Calculated properties

LAK on r2SCAN geometries predicts that CdTe:Cu (F-43m, N_Cu = 9.0×10²⁰ cm⁻³, 6.25% of Cd sites) (periodically repeated neutral impurity, at the pure host's r2SCAN+rVV10 lattice constants, SOC not included) (remark: not checked against measurements) has a mean energy of the Cu d level in the valence band (above the valence band edge) of -0.45 eV, a bottom of the Cu d level in the valence band (above the valence band edge) of -0.71 eV, a top of the Cu d level in the valence band (above the valence band edge) of -0.19 eV, a filling of the Cu d level in the valence band of 99 % and a share on Cu of the Cu d level in the valence band of 34 %.